{"compound": "hexagonal YPt₂Al₃", "space_group": "P6/mmm", "method": "r2SCAN", "ratio of absorption cross-section to particle volume for a small sphere suspended in water at wavelengths of 400 to 700 nm [μm²/μm³]": 25, "ratio of absorption cross-section to particle volume for a small sphere suspended in water at wavelengths of 700 to 1350 nm [μm²/μm³]": 4.6}
{"compound": "rhombohedral Y₈Sn₃BiTe₄", "space_group": "R3̄m", "method": "r2SCAN+rVV10", "ratio of absorption cross-section to particle volume for a small sphere suspended in water at wavelengths of 400 to 700 nm [μm²/μm³]": 15, "ratio of absorption cross-section to particle volume for a small sphere suspended in water at wavelengths of 700 to 1350 nm [μm²/μm³]": 5.3}
{"compound": "orthorhombic Sr₂Rh₅Si₄", "space_group": "Fmmm", "method": "r2SCAN", "ratio of absorption cross-section to particle volume for a small sphere suspended in water at wavelengths of 400 to 700 nm [μm²/μm³]": 23, "ratio of absorption cross-section to particle volume for a small sphere suspended in water at wavelengths of 700 to 1350 nm [μm²/μm³]": 6.1}
{"compound": "monoclinic Cu₆Ga₂Al", "space_group": "C2/m", "method": "r2SCAN", "ratio of absorption cross-section to particle volume for a small sphere suspended in water at wavelengths of 400 to 700 nm [μm²/μm³]": 18, "ratio of absorption cross-section to particle volume for a small sphere suspended in water at wavelengths of 700 to 1350 nm [μm²/μm³]": 3.1}
{"compound": "orthorhombic ZrPt₅Au₂", "space_group": "Fmmm", "method": "r2SCAN", "ratio of absorption cross-section to particle volume for a small sphere suspended in water at wavelengths of 400 to 700 nm [μm²/μm³]": 11, "ratio of absorption cross-section to particle volume for a small sphere suspended in water at wavelengths of 700 to 1350 nm [μm²/μm³]": 3.1}
{"compound": "SrCu3Zn", "space_group": "Imma", "method": "r2SCAN", "ratio of absorption cross-section to particle volume for a small sphere suspended in water at wavelengths of 400 to 700 nm [μm²/μm³]": 29, "ratio of absorption cross-section to particle volume for a small sphere suspended in water at wavelengths of 700 to 1350 nm [μm²/μm³]": 4.6}
{"compound": "tetragonal Sr₄Mg₃Zn", "space_group": "P4/mmm", "method": "r2SCAN", "ratio of absorption cross-section to particle volume for a small sphere suspended in water at wavelengths of 400 to 700 nm [μm²/μm³]": 36, "ratio of absorption cross-section to particle volume for a small sphere suspended in water at wavelengths of 700 to 1350 nm [μm²/μm³]": 9.1}
{"compound": "hexagonal MoNi₃Pd₃", "space_group": "P6₃/m", "method": "r2SCAN", "ratio of absorption cross-section to particle volume for a small sphere suspended in water at wavelengths of 400 to 700 nm [μm²/μm³]": 9.4, "ratio of absorption cross-section to particle volume for a small sphere suspended in water at wavelengths of 700 to 1350 nm [μm²/μm³]": 2.7}
{"compound": "cubic Ti₃Zn", "space_group": "Pm3̄m", "method": "r2SCAN", "ratio of absorption cross-section to particle volume for a small sphere suspended in water at wavelengths of 400 to 700 nm [μm²/μm³]": 15, "ratio of absorption cross-section to particle volume for a small sphere suspended in water at wavelengths of 700 to 1350 nm [μm²/μm³]": 4.3}
{"compound": "tetragonal BaCu₄As₃", "space_group": "P4/mmm", "method": "r2SCAN", "ratio of absorption cross-section to particle volume for a small sphere suspended in water at wavelengths of 400 to 700 nm [μm²/μm³]": 24, "ratio of absorption cross-section to particle volume for a small sphere suspended in water at wavelengths of 700 to 1350 nm [μm²/μm³]": 9.5}
{"compound": "rhombohedral Y₄MgAgZn₂", "space_group": "R3̄m", "method": "r2SCAN", "ratio of absorption cross-section to particle volume for a small sphere suspended in water at wavelengths of 400 to 700 nm [μm²/μm³]": 19, "ratio of absorption cross-section to particle volume for a small sphere suspended in water at wavelengths of 700 to 1350 nm [μm²/μm³]": 7.8}
{"compound": "cubic SrCaZnSn", "space_group": "F4̄3m", "method": "r2SCAN", "ratio of absorption cross-section to particle volume for a small sphere suspended in water at wavelengths of 400 to 700 nm [μm²/μm³]": 21, "ratio of absorption cross-section to particle volume for a small sphere suspended in water at wavelengths of 700 to 1350 nm [μm²/μm³]": 5.3}